DFT results

r²SCAN predicts that the monoclinic V₃Co₇(100) surface (space group C2/m, #12) (6.2 Å film) (remark: doubtful) has an average nearest-neighbor distance of 2.395 Å, a film thickness (nucleus to nucleus) of 4.823 Å and a minimum distance between any two atoms of 2.373 Å.

AM05 gives Na substituting for Ba in Ba2GeO4 (space group I4/mmm) (1 in 10) a total magnetic moment per cell of 0.997 Bohr magnetons and a largest atomic spin magnetic moment of 0.054 Bohr magnetons.

GGA-PBEsol gives the trigonal SrMg₂As₂(11-20) surface (space group P-3m1, #164) (17.6 Å film) a CBM depth below vacuum of 3.03 eV.

HSE gives As_Ga× (site 4 of 4) in monoclinic In₃Ga₄P₆As (space group Cm, #8) (28-atom cell) a computed maximum gap around the Fermi energy of 0.604 eV and a computed E_LUMO − E_HOMO of 0.604 eV.

r²SCAN predicts that S_As in trigonal In₂AlN₂As (space group P3m1, #156) (1 in 4) has a density of states within about 0.4 eV of the Fermi energy of 0.065 states/eV per atom.

HSE predicts that V_Te× in a sheet of ordered GaTe₀.₅Se₀.₅ (32-atom cell) has an ionization potential (IP) of 5.65 eV.

GGA-PBEsol predicts that Y_Ba in cubic BaFeO₃ (space group Pm-3m, #221) (1 in 7) has a substitution energy of -2.32 eV.

HISS gives the monoclinic CaSn₂Se₃(010) surface (space group C2/m, #12) (6.3 Å film) (remark: doubtful: it includes the strain energy of another functional's geometry) an E_surf of 0.58 J/m^2.

r²SCAN gives Ga6NP3As2 (space group Pm) an a-axis lattice constant of 6.583 Å, a b-axis length of 3.803 Å and a c of 9.280 Å.

HSE predicts that monoclinic ScBi₂S₄Cl (space group C2/m, #12) has a computed minimum direct band gap of 2.923 eV.

rVV10 gives Gd_Hf in CdI2-type hafnium(IV) telluride (1 in 9) a density of states within about 0.4 eV of the Fermi energy of 0.234 states/eV per atom, a DOS spin polarization near EF of 0.51 %, a total magnetic moment per cell of 6.928 Bohr magnetons and a largest atomic spin magnetic moment of 6.929 Bohr magnetons.

r²SCAN predicts that the orthorhombic CdHg₂Se₂Te(100) surface (space group Cmc2₁, #36) (6.6 Å film) has an ionization potential (IP) of 5.77 eV.

GGA-PBEsol predicts that tetragonal ordered RuGe₀.₁₂₅Si₀.₈₇₅ (space group P4/mmm, #123) has a single-crystal elastic constant C33 of 510.9 GPa, a single-crystal elastic constant C44 of 76.91 GPa and an isotropic Poisson ratio (VRH) of 0.320.

GGA-PBEsol predicts that a neutral Ge vacancy (site 1 of 3) in Ir5Ge7 (space group I4mm) (36-atom cell) has a density of states within about 0.4 eV of the Fermi energy of 0.369 states/eV per atom.

HSE gives hexagonal ScZrNi₄Al₂ (space group P-6m2, #187) a density of states within about 0.4 eV of the Fermi energy of 0.496 states/eV per atom.

PET-OMat-S (machine-learned potential) predicts that monoclinic WTaAs₃ (space group C2/m, #12) has a polycrystalline shear modulus in the Voigt-Reuss-Hill approximation of 73.72 GPa, a Hill-averaged Young's modulus of 184.0 GPa, an isotropic Poisson ratio (VRH) of 0.248, a longitudinal wave speed cL in a polycrystal of 4.570 km s⁻¹, an aggregate shear-wave velocity VS of 2.646 km s⁻¹ and a θD^el of 330.0 K.